volume diffusion of Pd in fcc Rh
functional: PBEsol
remark: the same calculation in r2SCAN missed its lab check
activation energy including any defect formation: 3.94 eV

MgO/ZnO superlattice (rock salt, (111) orientation), alternating layers 2 and 1 cation planes thick, mechanically free
functional: HSE06 on r2SCAN+rVV10 geometries
remark: not checked against measurements
energy relative to 0.667 rock-salt MgO + 0.333 wurtzite ZnO: 87.2 meV per formula unit

clean (111) surface of copper, O atom (bonded to C; O-C 1.14 Å) of intact adsorbed Ni(CO)4, areal coverage of 1.14 per square nanometer
functional: r2SCAN on r2SCAN+rVV10 geometries
remark: a charge-transfer final state, so the main line may lie higher
Bader charge of O (with the core hole, counting its charge): -0.71 e
adsorbate's gain of Bader electrons with the core hole (which overstates the charge transfer): 0.96

TiTaN2 (space group I41/amd), Be on N's site, an ordered alloy
functional: optB86b-vdW on r2SCAN geometries
remark: not checked against measurements
solution energy (against bulk Be and N2): 4.13 eV

non-crystalline Ga-Zn oxide of metal composition Ga:Zn = 2:1, Zn atom (bonded to 4 O; 2.51 Å from the defect) at interstitial H (charge -1; as a hydroxyl; nearest metals Ga at 2.4 Å, Zn at 2.5 Å, Zn at 2.6 Å, Zn at 2.6 Å and Ga at 2.7 Å)
functional: r2SCAN
remark: such values missed their lab check; a learned potential made the glass; metals trap two of the electrons; includes a lasting rearrangement of the glass
quadrupole coupling C_Q of ⁶⁷Zn: 23.7 MHz
field-gradient asymmetry η: 0.69

Ba,W-codoped polar orthorhombic Hf0.5Zr0.5O2 (Pca2₁) with 6.25% Ba and 6.25% W on the cation sites, fully relaxed, one Hf14Zr14Ba2W2O64 SQS, uniform switching through the tetragonal P4_2/nmc structure
functional: r2SCAN+rVV10
remark: not checked against measurements; the tetragonal structure is distorted
switching barrier: 12.2 meV per formula unit
energy of the reversed state relative to the start, with the dopants left in place: -17.4 meV per formula unit
spontaneous polarization (half the charge switched along c): 42.8 μC/cm²

monoclinic HfO2 (space group P21/c), In on Hf's site next to Lu on Hf's site, net spin 0 μB at charge 0 and 1 μB at charge -1
functional: DD-r2SCAN + one-dimensional multiphonon theory with HSE06 coupling
remark: one charge is never the lowest (negative U); the carrier changes its orbital on the way; one vibration describes it poorly; the host also self-traps holes; other routes probably dominate; such values missed their lab check badly, and real capture can be far faster
direct multiphonon capture cross-section at 300 K (hole capture at charge -1): 1.8e-19 cm²

beta-Ga2O3 (space group C2/m), gallium vacancy paired with substitutional calcium on the gallium site, charge -1, spin 1/2, on the Ga site with 4 O at a mean 1.84 Å and the Ga site with 6 O at a mean 2.00 Å, about C1 symmetry, nucleus: Ga with 4 O at 1.80 to 1.97 Å, 2.71 Å from the atom with the most spin
functional: HSE06
quadrupole coupling eQVzz/h of ⁶⁹Ga: 47.2 MHz
field-gradient asymmetry η: 0.87
net spin on the atom (in its Voronoi cell): -0.003 electrons
net s spin on the atom (in its PAW sphere): -0.002 electrons
net p spin on the atom (in its PAW sphere): -0.005 electrons
net d spin on the atom (in its PAW sphere): 0.002 electrons

reaction of Ga(CH3)F2 with HF to form GaF3 and CH4 in the gas phase
functional: transition-state theory with Eckart tunneling on PBE0-D3(BJ)//ωB97X-D3(BJ)
remark: the same calculation in ωB97M-V missed its lab check on rates
log10 of the rate constant in cm³ molecule⁻¹ s⁻¹ (100 °C, high-pressure limit): -19.3
log10 of the rate constant in cm³ molecule⁻¹ s⁻¹ (200 °C, high-pressure limit): -18.1
log10 of the rate constant in cm³ molecule⁻¹ s⁻¹ (300 °C, high-pressure limit): -17.2
log10 of the rate constant in cm³ molecule⁻¹ s⁻¹ (400 °C, high-pressure limit): -16.5

amorphous In-Zn oxide (In:Zn = 1:1), O atom (bonded to 3 In and 1 Zn; 3.80 Å from the defect) at interstitial H (charge -1; as H on metal; nearest metals In at 1.8 Å, Zn at 2.6 Å, In at 3.1 Å, Zn at 3.1 Å and Zn at 3.1 Å)
functional: r2SCAN
remark: not checked against measurements; a learned potential made the glass; usually not the lowest form at this charge; without the cell's charged background, about 0.2 eV higher per unit of positive charge; with the core hole its sign may differ
initial-state O 1s binding-energy shift (relative to its element's mean in the defect-free film): 0.17 eV
initial-state O 1s binding-energy shift (relative to the same atom without the defect): 0.02 eV

amorphous In-Ga oxide (In:Ga = 1:2), O atom (bonded to 1 In and 2 Ga at 1.82 to 2.22 Å), defect-free, quenched sample 6
functional: HSE06 on r2SCAN geometries
remark: such values missed their lab check; a learned potential made the glass
quadrupole coupling C_Q of ¹⁷O: 5.21 MHz

amorphous In-Zn oxide (In:Zn = 1:3), Zn atom (bonded to 4 O; 3.84 Å from the defect) at an O vacancy with one H 3.7 Å away (charge -1; as H on metal; the missing O was bonded to 4 Zn; the metals nearest to the vacant site are Zn at 1.3 Å, Zn at 1.7 Å, Zn at 1.7 Å, Zn at 2.8 Å and In at 3.3 Å)
functional: r2SCAN
remark: not checked against measurements; a learned potential made the glass; it may ionize in a larger cell; metals trap two of the electrons, and in HSE06 such forms are almost never as stable as charge +1; includes a lasting rearrangement of the glass; without the cell's charged background, about 0.2 eV higher per unit of positive charge; with the core hole its sign may differ
initial-state Zn 1s binding-energy shift (relative to its element's mean in the defect-free film): 0.01 eV
initial-state Zn 1s binding-energy shift (relative to the same atom without the defect): -0.15 eV